Calculated properties

We ran rev-vdW-DF2//r2SCAN+rVV10 on the reaction Mo(NtBu)2(NMe2)2 → Mo(NtBu)2(NMe2)* + NMe2* (Mo(NtBu)2(NMe2)2 = bis(tert-butylimido)bis(dimethylamido)molybdenum) at a full inhibitor layer of acetylacetone (enol) (bound by Hacac → C5H7O2* + ½ H2; 2.7 per nm²) on clean (110) facet of W (1.48 nm² surface unit cell) (remark: not checked against measurements; from a constrained structure, not a true saddle) and found that its TS energy relative to separated reactants is 3.62 eV, its ΔE‡ (from the adsorbed state) is 4.35 eV and its shift of the transition-state energy by the inhibitor, inhibited less uninhibited surface, each at its best site is 8.37 eV.
When Ge on Al's site next to a vacancy of Al in α-Al2O3 in R-3c (charge +1, spin 3/2, about C3 symmetry, nucleus: O with 4 Al at 1.86 to 2.04 Å, 2.28 Å from the atom with the most spin, mean of 3 alike) is calculated with HSE06 (remark: a state with opposed spins is lower; the ground state is unsure), the isotropic ¹⁷O hyperfine constant A_iso is -11.6 MHz, the A_dip(¹⁷O) (A∥ = A_iso + 2A_dip) is -8.66 MHz, the oxygen-17 quadrupole coupling constant (QCC) is 3.41 MHz, the quadrupole asymmetry parameter is 0.78, the atomic spin population (Voronoi partitioning) is 0.149 electrons and the integrated s spin density inside the atomic PAW sphere is 0.005 electrons.
We ran r2SCAN+rVV10 on the reaction C2H2(g) → C2H2* (addition to dangling bonds; one C atom bonds to each site) at the two atoms of the upper terrace's last dimer (bare Si and bare Si) on clean, stepped (001) surface of silicon (2×1, SB steps, rebonded edge) (surface cell area 4.73 nm²) (remark: not checked against measurements; the steps were kept buckled, though a level form with spins is lower in some methods) and found that its E(product) − E(separated reactants) is -2.99 eV.
We ran r2SCAN on O vacancy with added F near the amorphous Al₂O₃/amorphous InGaZnO₄ interface (within non-crystalline InGaZnO₄, 1.6 Å from interface no. 2) (remark: one site in one model; includes a wider rearrangement of the stack; a lower structure may be missing; not checked against measurements) and found that its energy of reaction for passivation, atoms referenced to F₂ molecules, Fermi energy at midgap of a-InGaZnO₄ (negative = exothermic) is -3.37 eV and its energy of reaction for passivation from HF with 1/2 H₂ given off, Fermi energy at midgap of amorphous InGaZnO₄ (negative = exothermic) is -0.55 eV.
We ran LAK on r2SCAN geometries on a Ga atom (bonded to 5 O; 3.18 Å from the defect) at interstitial H (charge +1; as a hydroxyl; nearest metals Ga at 2.4 Å, In at 2.6 Å, In at 2.9 Å, In at 2.9 Å and In at 3.1 Å) in amorphous phase of In-Ga-Zn-O with 3:2:1 cation stoichiometry (remark: such values missed their lab check; a learned potential made the glass; includes a lasting rearrangement of the glass) and found that its quadrupole interaction constant C_Q of the ⁷¹Ga nucleus is 3.3 MHz.
When Sn₂LaLi in Cmcm (r2SCAN-relaxed structure, c < a < b) is calculated with r2SCAN + spin-orbit coupling, the ρ₀λ product along a (constant mean free path approximation) is 25.0 ×10⁻¹⁶ Ω m², the b-axis ρ₀λ figure of merit in the constant-mean-free-path approximation is 78.8 ×10⁻¹⁶ Ω m², the c-axis ρ₀λ figure of merit in the constant-mean-free-path approximation is 26.5 ×10⁻¹⁶ Ω m² and the ρ×λ figure of merit (constant mean free path, from the isotropic average of the conductivity tensor) is 33.1 ×10⁻¹⁶ Ω m².
We ran rev-vdW-DF2 on r2SCAN+rVV10 geometries on one hydrogen atom on defect-free free-standing single-layer hexagonal BN (remark: r2SCAN+rVV10 missed the one such barrier measured; bonds of the sheet break open; partly strain, at r2SCAN+rVV10's lattice constant) and found that its energy at the permeation saddle point (free-atom limit taken as zero) is 2.82 eV and its energy relative to ½ H2 (at the transition state for passing through) is 5.24 eV.
When an adlayer of atomic Si on Si-terminated tetragonal WSi2(112) (1.24 nm² cell) is calculated with r2SCAN+rVV10//rev-vdW-DF2 (remark: not checked against measurements; the surface itself rearranges; lies above a mixture of thinner and denser layers in rev-vdW-DF2), the mean reaction energy per adsorbate for forming the adlayer from SiH₄(g) and H₂(g), at 9.6 nm⁻² is 0.09 eV.
We ran RPBE//rev-vdW-DF2 on a PF₃ adlayer on the Si-terminated PtSi(011) surface (axes b < a < c) (1.58 nm² surface supercell) (remark: not checked against measurements; lies above a mixture of thinner and denser layers in rev-vdW-DF2) and found that its average E_ads at 1.3 adsorbates/nm², negative for exothermic adsorption is 0.14 eV, its average E_ads at 1.9 adsorbates/nm², negative for exothermic adsorption is 0.17 eV, its average E_ads at 2.5 adsorbates/nm², negative for exothermic adsorption is 0.06 eV, its average E_ads at 3.2 adsorbates/nm², negative for exothermic adsorption is 0.10 eV, its average E_ads at 3.8 adsorbates/nm², negative for exothermic adsorption is 0.04 eV and its average E_ads at 4.4 adsorbates/nm², negative for exothermic adsorption is 0.15 eV.
When the surface reaction NH₃(ads) + F(ads) → NH₂(ads) + HF(ads) on Ru(0001) is calculated with optB88-vdW//rev-vdW-DF2 (remark: the same calculation in rev-vdW-DF2 missed its lab check; a lower minimum lies just before the saddle), the ETS − EIS, with the reactants adsorbed separately as the initial state is 0.85 eV.
We ran rev-vdW-DF2 on Al(NMe2)3 adsorbed on bare CoSi2(111), ending in a Si-Co-Si trilayer (non-dissociative adsorption, θ = 0.91 nm⁻²) and found that its closest bonding distance of adsorbate Al to surface Co is 2.44 Å.
We ran rev-vdW-DF2 on the elementary step SiCl₃N(CH₃)₂* + * → SiCl₂N(CH₃)₂* + Cl* on Mo₃Si(110) with Si termination (remark: this method missed its lab check; an adsorbed state has a lower form, perhaps behind a barrier) and found that its Ea from the adsorbed reactant is 0.40 eV.
We ran transition-state theory with Eckart tunneling on PW6B95-D3(BJ)//ωB97X-D3(BJ) on the gas-phase oxidative addition of HCl to Mo(CO)₅ to form MoHCl(CO)₅ (remark: the same calculation in ωB97M-V missed its lab check on rates; part of the path wasn't followed, so the barrier may be higher; overstated, as the saddle lies below the reactants; may be far slower at low pressure) and found that its log₁₀ of the rate coefficient in cm³ molecule⁻¹ s⁻¹ at 100 °C in the high-pressure limit is -12.9, its log₁₀ of the rate coefficient in cm³ molecule⁻¹ s⁻¹ at 200 °C in the high-pressure limit is -12.9, its log₁₀ of the rate coefficient in cm³ molecule⁻¹ s⁻¹ at 300 °C in the high-pressure limit is -12.8 and its log₁₀ of the rate coefficient in cm³ molecule⁻¹ s⁻¹ at 400 °C in the high-pressure limit is -12.7.
When atomic phosphorus adsorbed on the Al–Co-terminated (110) surface of CoAl (1.5 × 10¹⁴ P atoms/cm², lowest-energy position) is calculated with rev-vdW-DF2, the signed vertical distance of P above the clean slab's top atoms is 1.53 Å, the shortest P–Co distance is 2.16 Å, the shortest P–Al distance is 2.60 Å and the net Bader charge of P is -0.61 e.
When gaseous BCl(NMe2) (name: chloro(dimethylamido)boron) is calculated with ωB97M-V//ωB97X-D3(BJ), the cation energy change on optimisation from the neutral molecule's geometry is -1.48 eV and the energy change of the anion on relaxation from the neutral geometry is -0.43 eV.
We ran PW6B95-D3(BJ)//ωB97X-D3(BJ) on the reactant complex of the gas-phase oxidative addition Rh(C2H4)Cp + CH3OH → RhH(C2H4)(CH3O)Cp (total electron spin 0) (remark: not checked against measurements) and found that its relative enthalpy ΔH at 298 K (isolated reactants taken as zero) is -62.0 kJ mol⁻¹.